Computed values

Task: estimate the r2SCAN+D3(BJ) result for MgSnN2 (P3m1).
Answer: formation energy -0.43 eV per atom

Q: What does PET-OMAD-S (machine-learned potential) give for Al6Se7 (No. 11)?
A: The formation energy is -0.65 eV per atom.

Task: estimate the DFT-PBE result for WTi4C5 (R-3m).
Answer: formation energy -0.73 eV per atom

Task: estimate the DFT-PBE result for Cs2Pb2Cl3I3 (P-4m2).
Answer: formation energy -1.31 eV per atom

Q: What does DFT-PBE give for TmNiPb (Pnma)?
A: The formation energy is -0.40 eV per atom.

Experiment gives GaP (cubic, F-43m) a formation enthalpy of -102 kJ/mol.
Q: What does DFT-r2SCAN give for wurtzite gallium(III) phosphide (remark: doubtful: it includes the strain energy of another functional's geometry)?
A: The formation energy is -0.51 eV per atom.

Q: What does DFT-PBE give for CdCoO2 (No. 47)?
A: The formation energy is -0.64 eV per atom.

Task: estimate the DFT-PBE result for Ga3Al2SbAs4 (R3m).
Answer: formation energy -0.34 eV per atom

Task: estimate the DFT-PBEsol result for Sc2SiGeO7 (No. 8).
Answer: formation energy -2.95 eV per atom

Q: What does PET-OMat-S (machine-learned potential) give for Ru2Cu (No. 225)?
A: The formation energy is 1.01 eV per atom.

Measurements on NiSi (Pnma) find a formation enthalpy of -20.6 kcal/mol (298 K).
Q: What does DFT-PBEsol give for B20 NiSi (P213)?
A: The formation energy is -0.49 eV per atom.

Task: estimate the r2SCAN+rVV10 result for TaWMo2P4 (No. 25) (remark: doubtful: it includes the strain energy of another functional's geometry).
Answer: formation energy -0.71 eV per atom